DFT results

- Bi₂InAuPt₃Te (No. 156): DFT-r2SCAN crystal density 13.19 g/cm3, ΔE vs. competing phases 88 meV per atom, cohesive energy 4.00 eV per atom, DOS(E_F) 0.47 per eV per atom
- Sn₅Pt₄Sc (No. 187): DFT-PBEsol crystal density 11.13 g/cm3, ΔE vs. competing phases 35 meV per atom, DOS(E_F) 0.46 per eV per atom
- InNi₂Ca₅ (No. 140): DFT-r2SCAN crystal density 3.29 g/cm3, ΔE vs. competing phases 35 meV per atom, cohesive energy 2.98 eV per atom, DOS(E_F) 0.32 per eV per atom
- Bi₂O₅Te (No. 5): r2SCAN+rVV10 crystal density 8.06 g/cm3, ΔE vs. competing phases 11 meV per atom, cohesive energy 4.05 eV per atom; vs lab value: Bi2O5Te (smirnite, Aem2): density = 7.78 g/cm³ (specific gravity)
- GaPd₂ (No. 62): DFT-r2SCAN crystal density 10.70 g/cm3, ΔE vs. competing phases -35 meV per atom, cohesive energy 4.32 eV per atom, DOS(E_F) 0.40 per eV per atom
- CdRb₂GeS₄ (No. 29): r2SCAN+rVV10 crystal density 3.65 g/cm3, ΔE vs. competing phases 21 meV per atom, cohesive energy 3.44 eV per atom
- LaCaLi₅Te₂ (No. 129), NSP calculation: DFT-r2SCAN crystal density 3.14 g/cm3, cohesive energy 2.82 eV per atom, DOS(E_F) 0.317 per eV per atom
- PbSbTe₃ (No. 8): DFT-r2SCAN crystal density 6.89 g/cm3, ΔE vs. competing phases 79 meV per atom, cohesive energy 2.62 eV per atom, DOS(E_F) 0.36 per eV per atom
- Ga₂CoS₄ (No. 82): DFT-r2SCAN crystal density 3.75 g/cm3, ΔE vs. competing phases -17 meV per atom, cohesive energy 3.92 eV per atom
- AlZrMg₂B₈ (No. 6): DFT-r2SCAN crystal density 3.71 g/cm3, ΔE vs. competing phases 42 meV per atom, cohesive energy 5.55 eV per atom, DOS(E_F) 0.11 per eV per atom
- V₇Ti (No. 229): DFT-r2SCAN crystal density 5.94 g/cm3, cohesive energy 4.63 eV per atom, DOS(E_F) 1.381 per eV per atom
- In₂HgMg (No. 123): r2SCAN+rVV10 crystal density 8.26 g/cm3, cohesive energy 2.04 eV per atom, DOS(E_F) 0.41 per eV per atom
- MoCuO₄ (No. 14): r2SCAN+U crystal density 3.85 g/cm3, ΔE vs. competing phases 56 meV per atom
- wurtzite BeTe (No. 186): DFT-r2SCAN crystal density 5.01 g/cm3, ΔE vs. competing phases 6 meV per atom, cohesive energy 3.49 eV per atom; vs lab value: BeTe (F-43m): cohesive energy = 661 kJ/mol (heats of formation); BeTe (zincblende, F-43m): density = 5.09 g/cm³ (calculated density)
- Si₅Se₆S₄ (No. 82): DFT-r2SCAN crystal density 2.27 g/cm3, ΔE vs. competing phases 27 meV per atom, cohesive energy 3.95 eV per atom
- In₂AgNaSe₄ (No. 166): r2SCAN+rVV10 crystal density 6.13 g/cm3, ΔE vs. competing phases 11 meV per atom, cohesive energy 3.30 eV per atom